## InGaZnO4 in the amorphous phase, Zn atom (neighbours O at 1.95, 1.99, 2.04 and 2.09 Å; nearest metal Ga at 2.78 Å; 2.13 Å from the defect) at an O vacancy (charge +2; the missing O was bonded to 1 Ga and 3 Zn; nearest metals Zn at 2.1 Å, Zn at 2.6 Å, Zn at 2.7 Å, Ga at 2.9 Å and In at 3.5 Å)
r2SCAN ΔSCF results
remark: not checked against measurements; a learned potential made the glass; without the cell's charged background, about 0.2 eV higher per unit of positive charge
core-level Zn 2p binding-energy shift (relative to its element's mean in the defect-free film): 0.59 eV